DFT results

Al on Ga's site in wurtzite GaN (space group P63mc) (neutral) was studied in HSE06, where its Al-N bond length (4 nearest N atoms) equals 1.90 Å and its Al–N stretching force constant for the 4 nearest N neighbors equals 8.4 eV/Å².
Within PBEsol, a substitutional Al impurity at the Si site in beta-Si$_3$N$_4$ (defect charge of -1) (remark: its small supercell probably lowers the symmetry) is found to have an Al-N bond length (3 nearest N atoms) of 1.83 Å, an Al–N stretching force constant for the 3 nearest N neighbors of 12.7 eV/Å², an Al–N distance (4th nearest N atom) of 1.84 Å and an Al–N stretching force constant for the 4th nearest N atom of 12.2 eV/Å².